{"compound": "K2Na2OCl2", "space_group": "I4/mmm, No. 139", "method": "r2SCAN meta-GGA", "remark": "doubtful: it includes the strain energy of another functional's geometry", "formation energy [eV per atom]": -1.68}
{"compound": "DyY2O4Cl", "space_group": "P4/mmm, No. 123", "method": "DFT (PBE)", "formation energy [eV per atom]": -3.20}
{"compound": "CrFe2Si", "space_group": "Fm-3m, No. 225", "method": "SevenNet-0 (machine-learned potential)", "formation energy [eV per atom]": -0.38}
{"compound": "ScInO3", "space_group": "R3c, No. 161", "method": "DFT (PBEsol)", "formation energy [eV per atom]": -2.60}
{"compound": "Ba3HfZr2O9", "space_group": "P4/mmm, No. 123", "method": "WC", "remark": "doubtful: it includes the strain energy of another functional's geometry", "formation energy [eV per atom]": -3.40}
{"compound": "TiV2NbSi4", "space_group": "Pmm2, No. 25", "method": "r2SCAN meta-GGA", "formation energy [eV per atom]": -0.36}
{"compound": "B4N3As", "space_group": "P-6m2", "method": "DFT-LDA", "remark": "doubtful: it includes the strain energy of another functional's geometry", "formation energy [eV per atom]": 0.08}
{"compound": "NiPt3Al6", "space_group": "P3m1", "method": "PET-OMat-S (machine-learned potential)", "formation energy [eV per atom]": -0.89}
{"compound": "Ta2V3CN4", "space_group": "P3m1, No. 156", "method": "MACE-MPA-0 (machine-learned potential)", "formation energy [eV per atom]": -0.78}
{"compound": "GeSi5C5Sn", "space_group": "Cm", "method": "DFT (PBEsol)", "formation energy [eV per atom]": 0.23}
{"compound": "GaB4As5", "space_group": "Cm", "method": "r2SCAN meta-GGA", "formation energy [eV per atom]": -0.07}
{"compound": "Sn2Bi2Te5", "space_group": "Cm, No. 8", "method": "DFT (PBEsol)", "formation energy [eV per atom]": -0.20}